Calculated properties

HSE run on Ba5Sb2OTe (P4/mmm) finished: lowest Γ-point phonon frequency excluding acoustic modes (imaginary reported as negative) = -38.67 cm⁻¹